Simulation summary

Formula, Space group, System, Theory, Remark, Result
Zn4Te3Se, Amm2, -, PBEsol, -, formation energy from the elements -0.40 eV atom⁻¹
Y2TeSe, R3m, +0.75% uniaxial strain along [11-20], r2SCAN+SOC, doubtful, mean carrier speed at the Fermi energy 2.866 10⁵ m/s
Ag2CdI4, P-42m, -, GFN1-xTB (tight binding), -, me* 0.33 m₀
K3In2I5, C2/m, -, PET-MAD-S 1.6 (machine-learned potential), -, "isotropic shear modulus μ (Hill approximation) 5.83 GPa; Young's modulus (Voigt–Reuss–Hill average) 15.13 GPa; polycrystalline Poisson's ratio ν (Hill average) 0.297; speed of sound (longitudinal, polycrystalline) 2.325 km/s; transverse sound velocity vt of the polycrystalline aggregate 1.250 km/s; θD^el 118.0 K"
BaSr2As2, P-3m1, -, N12, -, volume 35.4 Å^3/atom
SrMg2InAl, I4mm, -, r2SCAN, -, room-temperature resistivity 17.6 μΩ cm
Nb2WTiC4, P3m1, -, PBEsol, doubtful: the cell is unstable against strain in DFT, c11 509.0 GPa; c12 172.9 GPa; c13 147.1 GPa; c33 729.3 GPa; c44 -24.61 GPa
ScTaAl4, F-43m, -, rev-vdW-DF2, doubtful: it includes the strain energy of another functional's geometry, formation energy from the elements -0.35 eV atom⁻¹
CsBiN, C2/m, +2% biaxial strain in the (010) plane, r2SCAN+SOC, -, density of states within about 0.2 eV of the Fermi energy 0.589 states/eV per atom; strain energy per atom 1.597 meV/atom; ⟨σ∥⟩ (tension positive) 0.305 GPa
BaSr2Sb2, P-3m1, -, vdW-DF3-opt1, -, volume 39.0 Å^3/atom
Al2TaNbO8, Immm, -, r2SCAN, -, formation energy from the elements -3.09 eV atom⁻¹
CaY2InS, P4/mmm, -, HSE06, -, computed E_gap 0.00 eV